transition-state theory on optB88-vdW//r2SCAN+rVV10 run on bare TiN(100), reaction MoCp2H2 → MoH2(C5H5)* + C5H5* (MoCp2H2 = bis(cyclopentadienyl)dihydridomolybdenum) at a full inhibitor layer of bis(dimethylamino)dimethylsilane (bound by SiMe2(NMe2)2 → SiC4H12N* + C2H6N*; 1.1 per nm²), 1.78 nm² cell, gas at 10 Pa (remark: not checked against measurements; with estimated vibrations) finished: decadic logarithm of the reverse reaction rate constant, k in s⁻¹, at 250 °C = -2.9, base-10 logarithm of the reactive sticking coefficient, 250 °C = -19.6
ωB97M-V//ωB97X-D3(BJ) run on gas-phase ion-pair dissociation e⁻ + SeOF₄ → SeOF₃⁺ + F⁻ + e⁻ (remark: not checked against measurements) finished: thermochemical threshold at 0 K = 9.98 eV